DFT results

Task: estimate the DD-PBE0 on HSE06 geometries result for the Sn_Si–V_Si complex in c-Si (charge +1, spin 1/2, about C2h symmetry, nucleus: Si with 3 Si at 2.34 to 2.39 Å and 1 Sn at 2.89 Å, 3.86 Å from the atom with the most spin, mean of 4 alike) (remark: sensitive to the k-mesh).
Answer: net spin on the atom (in its Voronoi cell) 0.048 electrons